Within DFT-PBEsol, FeIr4Al3 (space group P4/mmm) is found to have a density of states N(E) averaged over approximately EF ± 0.4 eV of 0.637 states/eV per atom, a spin polarisation in the vicinity of the Fermi level of -63.35 % and a largest atomic spin magnetic moment of 3.145 μB.
the V2Pd3 (110) surface (space group I4/mmm, #139) (7.6-Å-thick slab) was studied in DFT-PBEsol, where its E_vac − EF equals 4.6 eV.
Within HSEsol, Ti2Nb2CN3 (space group C2/m) is found to have a calculated bandgap of 0.0 eV.
A neutral Bi-on-P antisite in Ba5Bi2P (space group P-1) (32-atom cell) was studied in MS-PBEl, where its density of states N(E) averaged over approximately EF ± 0.4 eV equals 0.552 states/eV per atom.